crystal & case & method & remark & oxygen 1s core-level binding energy minus its mean value in the film without defects [eV] \\
\hline
amorphous Ga-Zn oxide (Ga:Zn = 1:5) & O atom (neighbours Ga at 1.98 Å (which has 4 O), Zn at 1.99 Å (4 O), Zn at 2.01 Å (4 O), Zn at 2.01 Å (4 O); 2.51 Å from the defect) at interstitial H (charge -1; as H on metal; nearest metals Zn at 1.7 Å, Ga at 1.8 Å, Zn at 2.2 Å, Zn at 3.0 Å and Zn at 3.1 Å) & HSE06 ΔSCF on r2SCAN geometries & not checked against measurements; a learned potential made the glass; usually not the lowest form at this charge; without the cell's charged background, about 0.2 eV higher per unit of positive charge & 0.13 \\
non-crystalline Ga-Zn oxide of metal composition Ga:Zn = 1:2 & O atom (neighbours Ga at 1.89 Å (which has 3 O), Ga at 1.89 Å (5 O), Zn at 1.96 Å (4 O); 3.18 Å from the defect) at an O vacancy (charge 0; the missing O was bonded to 2 Ga and 1 Zn; nearest metals Zn at 1.5 Å, Ga at 1.9 Å, Ga at 2.4 Å, Ga at 2.9 Å and Zn at 3.2 Å) & HSE06 ΔSCF on r2SCAN geometries & not checked against measurements; a learned potential made the glass; includes a lasting rearrangement of the glass & -0.70 \\